DFT results

Task: estimate the r2SCAN result for MnCo2InN [P4/mmm].
Answer: nearest neighbours (Co–N) 1.94 Å, nearest neighbours (Mn–N) 1.95 Å and nearest neighbours (Mn–In) 2.75 Å

Task: estimate the r2SCAN+rVV10 result for C5H5NO3SZn [P21/c].
Answer: electron effective mass 3.30 m_e

Q: What does r2SCAN give for CaPdAuGa2 [I-4m2, no. 119]?
A: The unscreened plasma energy of free electrons is 5.94 eV, the least unscreened plasma energy over polarisations is 5.75 eV, the lowest plasmon is 11.95 eV, the plasmonic quality −ε1/ε2 at 633 nm is 1.1, the sunlight absorbed by an opaque piece is 27 % and the daylight through a 10 nm film is 38 %.

Q: What does r2SCAN+rVV10 give for K7O2Cl3 [I4/mmm]?
A: The nearest neighbours (K–O) is 2.49 Å and the nearest neighbours (K–Cl) is 3.12 Å.

Task: estimate the r2SCAN result for Zr2TaRu5B2 [P4/mbm, no. 127].
Answer: volume 14 Å³/atom

Task: estimate the r2SCAN+rVV10 result for C15H23NO [C2, no. 5].
Answer: hole mass (along b) 3.3 m_e and hole mass (at 2° from a) 38 m_e

Q: What does r2SCAN shifted to the HSE06 gap give for Hg4OF6 [P6_3mc, no. 186]?
A: The calculated onset above band gap is 0.02 eV, the onset of direct absorption at 10 per μm is 3.65 eV, the direct absorption at 589 nm is 3.0 per μm and the efficiency of an ideal solar cell 0.5 μm thick by direct absorption is 25.5 %.

Q: What does r2SCAN give for Mg2Co3Ga [P6_3/mmc, no. 194]?
A: The log moment slope with log volume is 0.76 and the hydrostatic bulk modulus is 116 GPa.